low-density a-InGaZnO4 (ρ = 5.24 g/cm³), In atom (neighbours O at 2.00, 2.18, 2.21 and 2.22 Å; nearest metal In at 3.03 Å; 2.19 Å from the defect) with the most spin in its sphere at an O vacancy (charge +1; the missing O was bonded to 2 In and 2 Zn; nearest metals In at 2.2 Å, Zn at 2.4 Å, In at 2.5 Å, Zn at 2.6 Å and Ga at 3.7 Å) / HSE06 on r2SCAN geometries (remark: a learned potential made the glass; this form is never the stable one in HSE06) / s-orbital spin population in the atom's PAW sphere 0.090 electrons / p-orbital spin population in the atom's PAW sphere 0.052 electrons / d-orbital spin population in the atom's PAW sphere 0.006 electrons
amorphous Ga-Zn oxide (Ga:Zn = 1:1), O atom (neighbours Ga at 1.89 Å (which has 4 O), Zn at 2.02 Å (3 O), Ga at 2.04 Å (4 O), Zn at 2.19 Å (4 O); 2.15 Å from the defect) at an O vacancy (charge +1; the missing O was bonded to 1 Ga and 2 Zn; nearest metals Ga at 1.6 Å, Zn at 1.9 Å, Zn at 1.9 Å, Zn at 3.4 Å and Zn at 3.5 Å) / LAK on r2SCAN geometries (remark: a learned potential made the glass; this form is never the stable one in HSE06) / s-orbital spin population in the atom's PAW sphere 0.008 electrons / p-orbital spin population in the atom's PAW sphere 0.045 electrons
non-crystalline In–Ga–Zn oxide with [In]:[Ga]:[Zn] = 1:2:1, In atom (neighbours O at 2.10, 2.11, 2.19, 2.19 and 2.21 Å; nearest metal Ga at 2.88 Å; 2.4 Å from the defect) at an O vacancy holding one H (charge 0; as H on metal; the missing O was bonded to 3 In and 1 Ga; nearest metals Ga at 2.2 Å, In at 2.4 Å, In at 2.5 Å, In at 2.6 Å and Zn at 3.1 Å) / HSE06 on r2SCAN geometries (remark: a learned potential made the glass; it may ionize in a larger cell; this form is never the stable one in HSE06) / s-orbital spin population in the atom's PAW sphere 0.008 electrons / p-orbital spin population in the atom's PAW sphere 0.001 electrons / d-orbital spin population in the atom's PAW sphere 0.001 electrons
non-crystalline In–Ga–Zn oxide with [In]:[Ga]:[Zn] = 1:3:2, Ga atom (neighbours O at 1.85, 1.86 and 1.87 Å; nearest metal Zn at 2.74 Å; 2.48 Å from the defect) with the most spin in its sphere at an O vacancy holding one H (charge 0; as H on metal; the missing O was bonded to 3 Ga; nearest metals Ga at 1.9 Å, Ga at 1.9 Å, Ga at 2.5 Å, Ga at 3.3 Å and Ga at 3.3 Å) / HSE06 on r2SCAN geometries (remark: a learned potential made the glass; this form is never the stable one in HSE06) / s-orbital spin population in the atom's PAW sphere 0.094 electrons / p-orbital spin population in the atom's PAW sphere 0.102 electrons / d-orbital spin population in the atom's PAW sphere 0.014 electrons
non-crystalline In–Ga–Zn oxide with [In]:[Ga]:[Zn] = 2:3:1, In atom (neighbours O at 2.10, 2.12, 2.13, 2.25 and 2.27 Å; nearest metal Ga at 3.09 Å; 4.74 Å from the defect) at an O vacancy (charge +1; the missing O was bonded to 1 In, 1 Ga and 1 Zn; nearest metals In at 1.9 Å, Zn at 2.3 Å, Ga at 2.6 Å, In at 3.0 Å and In at 3.2 Å) / DFT-r2SCAN (remark: a learned potential made the glass; this form is never the stable one in HSE06) / s-orbital spin population in the atom's PAW sphere 0.003 electrons / p-orbital spin population in the atom's PAW sphere 0.001 electrons / d-orbital spin population in the atom's PAW sphere 0.000 electrons